Compound; Symmetry; Functional; Result
PdCoLaSb2; P4/nmm; r²SCAN; "elastic constant (C11) 172 GPa; elastic constant (C12) 65.2 GPa; elastic constant (C13) 84.8 GPa; elastic constant (C33) 170 GPa; elastic constant (C44) 41.6 GPa; elastic constant (C66) 38.5 GPa"
Ca2Rh; I4/mmm; r2SCAN+rVV10; volume 26.5 Å³ per atom
Cr2CoLi2O6; C2/m; r2SCAN+U; "quadrupole coupling size (Co) 16.2 MHz; highest NQR line (Co) 3.29 MHz; field gradient Vzz (Cr) 4.41 ×10²¹ V/m²; field gradient's asymmetry (Cr) 0.50; quadrupole coupling size (Cr) 16.0 MHz; highest NQR line (Cr) 8.33 MHz"
ScNi2AsO6; R3; r2SCAN+U; "field gradient Vzz (Sc) 0.70 ×10²¹ V/m²; field gradient's asymmetry (Sc) 0.00; quadrupole coupling size (Sc) 3.73 MHz; highest NQR line (Sc) 0.799 MHz; field gradient Vzz (As) 0.90 ×10²¹ V/m²; field gradient's asymmetry (As) 0.00"
NiTaS3; P2_1/m; r2SCAN+rVV10; "absorption of a small sphere in water (400 to 700 nm) 15 μm²/μm³; absorption of a small sphere in water (700 to 1350 nm) 7.9 μm²/μm³"
Bi3InZr5; P6_3/mcm; r²SCAN; "width of hyperbolic range 0.00 eV; mean interband ε2 from 800 to 2500 nm 42"
Ac2Pd2Au; Cmmm; r²SCAN; "nearest neighbours (Pd–Pd) 2.80 Å; nearest neighbours (Pd–Au) 2.86 Å; nearest neighbours (Ac–Pd) 3.08 Å"
Fe8As; I4/mmm; r²SCAN; "interband ε2 (0.5 eV) 89; interband ε2 (0.75 eV) 61; interband ε2 (1 eV) 42; interband ε2 (1.25 eV) 33; interband ε2 (1.5 eV) 26; interband ε2 (2 eV) 21"